HfO2 [Pca21], Ti on Hf's site, net spin 2 μB at charge +2 and 1 μB at charge +1
functional: HISS
remark: the same atoms are lower as another defect; such values missed their lab check
ΔE_rel at q = +2, initial geometry q = +1: 1.44 eV
Huang–Rhys factor for lattice relaxation after the charge-state change +1 → +2, evaluated in charge state +2: 45
effective phonon frequency ħΩ for charge state +2 in the +2/+1 configuration coordinate diagram: 28 meV
ΔE_rel at q = +1, initial geometry q = +2: 1.47 eV
Huang–Rhys factor for lattice relaxation after the charge-state change +2 → +1, evaluated in charge state +1: 45
effective phonon frequency ħΩ for charge state +1 in the +2/+1 configuration coordinate diagram: 29 meV

wurtzite gallium(III) nitride [P6₃mc, #186], N-site Sb, net spin 1 μB at charge +3 and 2 μB at charge +2
functional: DD-r²SCAN
remark: the spin is unsure; such values missed their lab check
ΔE_rel at q = +3, initial geometry q = +2: 0.61 eV
ΔE_rel at q = +2, initial geometry q = +3: 2.05 eV